LDA predicts that Mg₃Cu₃In [R3̄m, rhombohedral] has an E_form of 0.0 eV/atom.
r²SCAN+SOC predicts that Ta₃Ru [Immm, orthorhombic] has a mean atomic volume of 17 Å³ per atom.
HSE06+D3 predicts that YFBr₂ [P6₃/mmc, hexagonal] has a calculated minimum direct band gap of 5.115 eV.
HSE06 predicts that A15 Nb₃Si [Pm3̄n, cubic] (+1% uniaxial strain along [110]) (remark: doubtful: the cells may differ in a second way, such as a distortion that only some of them made, so their differences needn't come from the stated change) has an electronic density of states near the Fermi level (within about 0.2 eV) of 0.878 states/eV per atom, a strain energy of -3.386 meV atom⁻¹ and a σ_uniaxial (tensile > 0) of 1.667 GPa.
r2SCAN predicts that ordered OsSi₀.₇₅Ge₀.₂₅ [R3, rhombohedral] (on the lattice of V4Si3Ge) has a wavenumber of the lowest-lying optical phonon at the Brillouin zone centre (negative if imaginary) of 123.6 cm^-1.
HSE06 predicts that CsMgSbBr₆ [P312, trigonal] (at 6 GPa) has a calculated minimum direct band gap of 3.208 eV.
GW (G₀W₀@r²SCAN) predicts that ordered Rb₀.₅Cs₀.₂₅K₀.₂₅AgS [C2/m, monoclinic] (+2% biaxial strain in the (100) plane, other dimensions held) has a calculated minimum direct band gap of 1.263 eV.
PET-OMat-S (machine-learned potential) predicts that CsRb2WO3F3 [R3] has a single-crystal elastic constant C44 of 14.86 GPa, a maximum phonon frequency at Γ (simulation cell) of 852.4 cm^-1, a formation energy referenced to the R3 phases of Rb₃WO₃F₃ and Cs₃WO₃F₃ of -6.054 meV atom⁻¹, a ν (Hill average) of 0.304, a polycrystalline longitudinal sound velocity of 3.167 km/s and an aggregate shear-wave velocity VS of 1.680 km/s.
PBEsol predicts that YGe₃ [Cmcm, orthorhombic] (+2% uniaxial strain along [010]) has a calculated electronic band gap of 0.0 eV.
PBEsol+D3(BJ) predicts that Ag₂CdSiS₂Se₂ [Fmm2, orthorhombic] (remark: doubtful: it includes the strain energy of another functional's geometry) has an E_form of -0.3 eV/atom.
LDA gives Ta2MoVS8 [Pmm2] an electronic density of states near the Fermi level (within about 0.4 eV) of 0.597 states/eV per atom, an electron spin polarization in an energy window around EF of -0.65 % and a largest local magnetic moment (spin contribution) of 0.375 Bohr magnetons.
SOGGA11 gives wurtzite boron phosphide (-3.6% uniaxial strain along [0001], other dimensions held) a strain energy of 23.65 meV atom⁻¹ and a σ_uniaxial (tensile > 0) of -18.82 GPa.
HISS+SOC predicts that Hf₃CO₂ [Immm, orthorhombic] (-2% biaxial strain in the (001) plane) has an electronic density of states near the Fermi level (within about 0.2 eV) of 0.199 states/eV per atom, a strain energy of 13.81 meV atom⁻¹ and an average of the two in-plane principal stresses (tension taken as positive) of -9.065 GPa.
B1WC predicts that Sr₂SCl₂ [R3̄m, rhombohedral] has a calculated minimum direct band gap of 5.239 eV.
PET-OMat-S (machine-learned potential) predicts that ordered CdPbP₀.₅Sb₁.₅ [C2, monoclinic] has an elastic Debye temperature θD of 151.5 K.
PBEsol gives aluminum monoxycarbide [R3̄m, rhombohedral] (remark: doubtful) a mean electronic dielectric constant ε∞ of 6.087 and a static refractive index n(0) averaged over directions of 2.467. In experiments on Al2CO (hexagonal, P63mc), the refractive index is 2.11 (at 589 nm, in the basal plane).